DFT results

Ga3AlSb4 [No. 156] by DFT-LDA => calculated highest occupied to lowest unoccupied eigenvalue gap 0.155 eV